Simulation summary

## bulk ScF3 in Pm-3m, etch reaction ScF3(s) + Htfac(g) → ScF2(tfac)(g) + HF(g) (tfac = trifluoroacetylacetonate)
rev-vdW-DF2//r²SCAN+rVV10 results
remark: only r2SCAN+rVV10 has a lab check's verdict
total reaction energy per atom removed: 2.54 eV

## hydroxylated α-Al2O3(0001), with 5.1 terminal OH and 5.1 bridging OH per nm², recoil ejection of Al(OH) from the surface, Al(OH) recoiling as a unit along the outward normal, bound to the surface by 3 Al–O bonds, its Al initially 2.31 Å below the uppermost atom, 1.37 nm² supercell at 0 K
r2SCAN results
remark: not checked against measurements
unrelaxed binding energy of Al(OH) (cost of removal as a neutral unit, all atoms fixed): 11.07 eV